HSE06 predicts that Al4InBP6 (Cm, no. 8) has a calculated band gap of 1.58 eV. PBEsol+U+D3(BJ) gives a (1 1 1)-oriented surface of NpCs2Br6 (Fm-3m, no. 225) (19.0 Å film) (remark: doubtful) a calculated band gap of 0.00 eV. LDA predicts that Mg4CoRh3Si2 (Amm2) has a calculated band gap of 0.00 eV. HSE06 predicts that the (100) surface of BaSrBiF2 (I4mm) (6.2 Å film) has a calculated band gap of 0.00 eV.